Rb₂Pd₃S₄(010) surface (space group #70), slab thickness = 10.7 Å
functional: r2SCAN+rVV10
theoretical VBM–CBM gap: 0.00 eV

YScInAl(110) surface (space group #216), slab thickness = 5.0 Å
functional: DFT-HSE06
theoretical VBM–CBM gap: 0.00 eV

Au₆Ag₂Zn₃(001) surface (space group #12), slab thickness = 10.3 Å
functional: HSE03
theoretical VBM–CBM gap: 0.00 eV

Cu2Sb3 (space group R-3c), (10-11) surface, 5.6 Å film
functional: DFT-HSE06
theoretical VBM–CBM gap: 0.00 eV

Y₃AuZn₂(101̄0) surface (space group #164), slab thickness = 13.0 Å
functional: HSE12
theoretical VBM–CBM gap: 0.00 eV

YScTe₃(010) surface (space group #11), slab thickness = 8.4 Å
functional: DFT-HSE06
theoretical VBM–CBM gap: 1.66 eV

MgAu₈Al₂(110) surface (space group #12), slab thickness = 7.7 Å
functional: WC
theoretical VBM–CBM gap: 0.00 eV

Sr2AgAl (space group P21/m)
functional: DFT (LDA)
theoretical VBM–CBM gap: 0.00 eV

YbCuAs₂(100) surface (space group #129), slab thickness = 9.7 Å
functional: DFT-PBEsol
theoretical VBM–CBM gap: 0.00 eV

ZrGaSe (space group P4/nmm)
functional: DFT-r2SCAN
theoretical VBM–CBM gap: 0.00 eV

KInSe(110) surface (space group #63), slab thickness = 11.8 Å
functional: WC
theoretical VBM–CBM gap: 0.26 eV

scheelite-type RbReO₄(001) surface, slab thickness = 13.0 Å
functional: DFT-PBEsol
theoretical VBM–CBM gap: 4.29 eV

Na₂UO₃(010) surface (space group #12), slab thickness = 5.1 Å
functional: DFT-HSE06
theoretical VBM–CBM gap: 0.78 eV

Nb2Mo3Se10 (space group Cm)
functional: HSE06+D3(BJ)
theoretical VBM–CBM gap: 0.00 eV

Mg₃Y₃AgZn₂ (space group #189)
functional: DFT-HSE06
theoretical VBM–CBM gap: 0.00 eV

MnB4, (010) film, about 11 Å thick, with Ga for the outermost B
functional: DFT-r2SCAN
remark: doubtful
theoretical VBM–CBM gap: 0.00 eV